First-principles data

Y10RuCd3 in P6_3/mmc | r²SCAN | magnetization 0.047 T | spin polarization ratio at the Fermi level -17 %
Zr2CoH5 in P4/ncc | r²SCAN | magnetization 0.22 T | spin polarization ratio at the Fermi level -10 %
ScTi2In in Ama2 | r²SCAN | magnetization 0.55 T | spin polarization ratio at the Fermi level 37 %
NaTlUS3 in P2_1/m | r²SCAN+rVV10 | magnetization 0.15 T | spin polarization ratio at the Fermi level 100 %